RhNi4 (I4/mmm)
functional: rVV10
longitudinal speed of sound in a polycrystal: 5.849 km/s
transverse speed of sound in a polycrystal: 3.156 km/s
elastic Debye temperature: 459.4 K

PbTi2SnO6 (Fm-3m)
functional: SevenNet-l3i5 (machine-learned potential)
longitudinal speed of sound in a polycrystal: 6.453 km/s
transverse speed of sound in a polycrystal: 3.508 km/s
elastic Debye temperature: 502.8 K

MnS (P63/mmc)
functional: PBEsol
remark: not the ground state
longitudinal speed of sound in a polycrystal: 6.800 km/s
transverse speed of sound in a polycrystal: 3.902 km/s
elastic Debye temperature: 558.0 K
expt.: MnS (Fm-3m): Debye temperature 318 K (diffraction, neutral-atom scattering factors, X-ray Debye-Waller factors)

TaFeCo4 (#216)
functional: PET-OMat-S (machine-learned potential)
longitudinal speed of sound in a polycrystal: 5.101 km/s
transverse speed of sound in a polycrystal: 2.585 km/s
elastic Debye temperature: 375.1 K